We ran PET-OMat-S (machine-learned potential) on tetragonal barium calcium manganese oxide (BaCaMn2O6) [#123] (+1.5% (001) biaxial strain) (remark: not the ground state) and found that its volume is 12 Å^3/atom.
When tetragonal Al2AsSb [#115] is calculated with PBEsol (remark: without LO-TO splitting), the highest phonon wavenumber at q = 0 (without LO–TO splitting) is 356 cm⁻¹.
When rhombohedral titanium tungsten vanadium carbide (TiWVC2) [#160] is calculated with SCAN, the D(E) averaged from about 0.2 eV below to about 0.2 eV above EF is 0.417 states/eV per atom.
We ran PBE+D3 on AlB2N2P [Cm] (-0.5% biaxial strain in the (001) plane) (remark: doubtful: the gap is so narrow that the bands may be crossed or inverted) and found that its computed bandgap is 0.1 eV.
When hexagonal Cu3S2Se [#187] is calculated with PBEsol, the E_form is -0.2 eV atom⁻¹.
We ran PBE+D3(BJ) on monoclinic Cd2Zr2P3Cl3 [#12] (+2% [001] uniaxial strain) and found that its unit-cell parameter a is 17.59 angstrom, its cell length b is 3.730 angstrom, its lattice parameter c is 6.898 angstrom, its ρ is 4.474 g cm⁻³, its avg. NN distance rNN is 2.582 angstrom and its minimum distance from P to its nearest neighbors is 2.487 angstrom.
We ran r²SCAN on a 2D sheet of SnGeBi4Se8 (strained -1.2% along both in-plane axes) and found that its computed bandgap is 0.3 eV.
When hexagonal silver monohydride (AgH) [#186] is calculated with GW (G0W0 from LDA), the computed bandgap is 1.4 eV.
We ran SevenNet-0 (machine-learned potential) on ScAlO3 [Imma] and found that its polycrystalline shear modulus in the Voigt-Reuss-Hill approximation is 86.89 GPa, its VRH-averaged elastic modulus E is 229.1 GPa, its polycrystalline Poisson's ratio ν (Hill average) is 0.318, its longitudinal wave velocity of the polycrystalline aggregate is 8.946 km/s, its transverse acoustic velocity vT in polycrystalline form is 4.622 km/s and its Debye temperature from elastic constants is 720.1 K. As measured, ScAlO3 (Pnma) has a longitudinal speed of sound of 9.25 km/s (polycrystal, bulk density 4.15 g/cm3). As measured, ScAlO3 (perovskite, Pnma) has a shear modulus of 140 GPa (isotropic aggregate value) and a transverse speed of sound of 5.72 km/s (isotropic aggregate value).
We ran PBEsol on rhombohedral Mg2Hg3S4Se [#160] and found that its volume is 25 Å^3/atom.
When monoclinic palladium platinum cobalt oxide (PdPtCo2O4) [#12] (+3% strain along [001], no Poisson relaxation) is calculated with PBE, the D(E) averaged from about 0.2 eV below to about 0.2 eV above EF is 0.226 states/eV per atom and the stress along the uniaxial loading direction (positive for tension) is 8.757 GPa.
When rock-salt nickel monoxide is calculated with PBE (remark: not the ground state; doubtful), the net spin moment is 0.8 μ_B/atom.